First-principles data

We ran RPBE//r2SCAN+rVV10 on the reaction In(acac)3* → In vacancy + In(acac)3(g) at a top In atom (originally bonded to 3 O and 3 F) on fluorinated bixbyite In2O3(111), with 3.4 F per nm² (1.78 nm² cell) (remark: not checked against measurements; a state may be metastable) and found that its energy to desorb the etch product is -1.11 eV.

When the metal atom (of those within 4 Å) whose 1s level changes most at interstitial H (charge +1) in In-Ga-Zn oxide (amorphous, 5:1:6 metal atomic ratio) is calculated with r²SCAN (remark: such values missed their lab check; a learned potential made the glass; some sites include a lasting rearrangement of the glass), the magnitude of the ⁶⁷Zn quadrupole coupling constant C_Q, averaged over 8 sites where the metal is Zn is 22.0 MHz, the smallest absolute ⁶⁷Zn NQCC (C_Q) of 8 sites with Zn in that position is 13.0 MHz, the greatest magnitude of C_Q = e²qQ/h for ⁶⁷Zn among 8 sites where the species is Zn is 31.0 MHz and the 1σ spread in the magnitude of C_Q(⁶⁷Zn) across 8 Zn sites is 6.4 MHz.

When the gas-phase reaction Ru(C2H5)Cp(CO)2 + B(OH)(OSiH3)2 → Ru(OB(OSiH3)2)Cp(CO)2 + C2H6 (second reactant: a molecular model of boron's hydroxyl; surface modeled: silica) is calculated with ωB97X-D3(BJ), the new Ru–O bond length in the first product is 2.04 Å, the Mayer bond order (MBO) of the newly formed Ru–O bond in the first product is 0.55, the Hirshfeld partial charge on the Ru atom of the first product is 0.41 e, the distance between the newly bonded H and C atoms in the second product is 1.10 Å and the MBO of the newly formed H–C bond in product 2 is 0.98.

We ran RPBE//r2SCAN+rVV10 on a neutral Mg atom on Ga's site in GaN (0001) surface, 2×2, Ga adatoms, otherwise adsorbate-free (1.05 nm² cell) (remark: r2SCAN+rVV10 missed its lab check; the polar slab has an unscreened field) and found that its segregation energy from the fifth atomic layer to an adatom's place (negative if favourable) is 0.75 eV, its segregation energy from the fifth atomic layer to the top atomic layer (a site that bears an adatom) (negative if favourable) is -0.33 eV, its segregation energy from the fifth atomic layer to the top atomic layer (a threefold site) (negative if favourable) is -0.52 eV and its segregation energy E_seg in the third atomic layer relative to the fifth (negative if favourable) is -0.19 eV.